DFT results

PET-OMAD-S (machine-learned potential) gives tetragonal Ga4NPAs2 (space group I-4) (+1% biaxial strain in the (001) plane) an E_strained − E_unstrained of 1.497 meV/atom and an average of the two in-plane principal stresses (tension taken as positive) of 1.268 GPa.
r2SCAN+rVV10 predicts that cubic WRu2Al (space group Fm-3m) has an elastic stiffness constant C44 of 132.2 GPa and a Poisson's ratio (Hill) of 0.429.